First-principles data

Measurements on PbO (P4/nmm) find a formation enthalpy of -1.126 eV/atom (litharge, 298 K). tetragonal PbO was studied in optB88-vdW, where its enthalpy of formation equals -1.26 eV per atom. Experimentally, GaSb (zincblende, F-43m) has a formation enthalpy of -43.9 kJ/mol (300 K). wurtzite GaSb [P6$_3$mc, No. 186] was studied in DFT (LDA), where its enthalpy of formation equals -0.11 eV per atom. Within DFT-PBE, Hf1 Mo1 N2 [P-6, No. 174] is found to have an enthalpy of formation of -1.12 eV per atom. Within PBE+U, Cu3 O8 V3 [R-3m, No. 166] is found to have an enthalpy of formation of -1.80 eV per atom. zinc-blende SiSn was studied in DFT-PBE, where its enthalpy of formation equals 0.16 eV per atom. O4 Pb2 Sn1 Zn1 [I4mm, No. 107] was studied in DFT (LDA) (remark: doubtful: it includes the strain energy of another functional's geometry), where its enthalpy of formation equals -1.31 eV per atom. Cd2 Se1 Te1 [P-4m2, No. 115] was studied in DFT-PBE (remark: doubtful: it includes the strain energy of another functional's geometry), where its enthalpy of formation equals -0.52 eV per atom. Within SevenNet-l3i5 (machine-learned potential), Co1 Pd1 [Cmmm, No. 65] is found to have an enthalpy of formation of 0.05 eV per atom.